With rev-vdW-DF2, we obtain for the (010) surface of LiInSe2 [Pna21] (12.6 Å film) (remark: doubtful: it includes the strain energy of another functional's geometry) a γ_surf of 0.48 J/m².
In the lab, GaP (zinc-blende, F-43m) shows a surface energy of 1.9 J/m² ((110) face). Calculations on the (0001) surface of GaP (gallium(III) phosphide) [No. 166] (slab thickness = 18.9 Å) with PET-OMat-S (machine-learned potential) yield a γ_surf of 1.12 J/m².
Calculations on the (001) surface of β-iron tetraphosphide (slab thickness = 8.2 Å) with SevenNet-0 (machine-learned potential) yield a γ_surf of 0.34 J/m².
Calculations on the (11-20) surface of CuPt-ordered In₂AsSb [No. 160] (slab thickness = 6.6 Å) with PET-MAD-S 1.6 (machine-learned potential) yield a γ_surf of 0.53 J/m².
With r²SCAN, we obtain for the (11-20) surface of MgCd₂O₃ [No. 156] (slab thickness = 3.5 Å) a γ_surf of 0.84 J/m².
Calculations on the (0001) surface of CoAlO₃ [No. 148] (slab thickness = 8.6 Å) with DFT-LDA yield a γ_surf of 1.85 J/m².
Calculations on the (010) surface of TaNbW₂Mo₂ [No. 38] (slab thickness = 6.8 Å) with GGA-PBEsol yield a γ_surf of 3.18 J/m².
With PET-OMat-S (machine-learned potential), we obtain for the (110) surface of MoC (molybdenum monocarbide) [No. 216] (slab thickness = 11.5 Å) a γ_surf of 1.50 J/m².